We ran r2SCAN meta-GGA on trigonal Sc3AgGa2 (P-3m1) and found that its shear modulus is 34.6 GPa, its Young's modulus is 91.6 GPa, its Poisson ratio is 0.32, its density is 5.52 g/cm³, its hydrostatic bulk modulus is 87.1 GPa and its universal anisotropy index is 3.5.